Computed values

According to DFT-PBEsol, AuAgIn(110) [F-43m] (9.0 Å film) has a mean distance to the nearest neighbour of 2.738 Å, a distance between the film's outermost nuclei of 6.918 Å and a shortest distance between two atoms of 2.718 Å. According to GFN1-xTB (tight binding), ordered Ga0.75Al0.25As [Pm] has a volume of 23.4 Å³ per atom. According to DFT-PBEsol, a (10-10)-oriented surface of fully lithiated graphite (LiC6) (11.2 Å film) has a surface energy of 4.12 J/m². At the DFT-PBE level, the (100) surface of ZrGeO4 [I-4m2] (5.8 Å film) shows an ionization potential of 6.35 eV. At the DFT-r2SCAN level, SnGe2CSi8 [P1] shows a formation energy of 0.19 eV per atom. At the DFT-PBEsol level, Li4Ga4SiGe3 [P-43m] shows a density of 4.373 g/cm³, a mean distance to the nearest neighbour of 2.566 Å, a lattice constant a of 5.942 Å, a mean distance from Si to its 4 nearest neighbours of 2.552 Å and a mean distance from Ge to its 4 nearest neighbours of 2.580 Å. At the DFT-PBE level, Ti3CN2(001) [Immm] (18.2 Å film) shows a surface energy of 2.59 J/m². According to DFT-PBEsol, FeNiB2(010) [Pmn2_1] (5.2 Å film) (remark: doubtful) has a density of states within about 0.2 eV of the Fermi level of 0.958 states/eV per atom. At the SevenNet-l3i5 (machine-learned potential) level, the (100) surface of Mg3Zn2O5 [C2/m] (8.7 Å film) shows a surface energy of 2.18 J/m². At the DFT-PBEsol level, PbSiC2(11-20) [R3m] (6.8 Å film) shows a mean distance to the nearest neighbour of 1.837 Å, a distance between the film's outermost nuclei of 6.694 Å and a shortest distance between two atoms of 1.400 Å. At the MACE-MPA-0+D3(BJ) (machine-learned potential) level, NbOBrI [C2] shows a bulk modulus of 20 GPa. At the PBE+D3(BJ) level, a neutral missing Hf atom (site 2 of 2) in HfZrS2Te2 [Pm] (24-atom cell) shows a density of states within about 0.4 eV of the Fermi level of 0.306 states/eV per atom.